Calculated properties

Crystal & Case & Functional & Remark & Lower limit of lg(r_TiN(100)/r_SiO$_2$) at 150 °C & Lower limit of lg(r_TiN(100)/r_SiO$_2$) at 250 °C & Lower limit of lg(r_TiN(100)/r_SiO$_2$) at 350 °C & log10(r_TiN(100)/r_SiO$_2$) upper bound (150 °C) & log10(r_TiN(100)/r_SiO$_2$) upper bound (250 °C) & log10(r_TiN(100)/r_SiO$_2$) upper bound (350 °C) \\
\hline
clean TiN(100) versus amorphous SiO$_2$ with a surface OH density of 4.1 per nm² & initial uptake of bis(ethylbenzene)molybdenum after the inhibitor acetylacetone (enol) (100 Pa; a full layer wherever it stays), precursor at 10 Pa & transition-state theory on r²SCAN+rVV10 (no better than guessing on published processes) & this method missed its lab check on sticking probabilities; first steps on ideal surfaces, not a film's selectivity; one patch of a glass that a learned potential made; the limits are for a further step that takes 1 s or no time; the slab has a lower form; this approach missed its lab check on selectivity; uptake on SiO2 is rough; uptake on TiN(100) is rough & -42.7 & -34.6 & -29.0 & -41.2 & -30.7 & -23.5 \\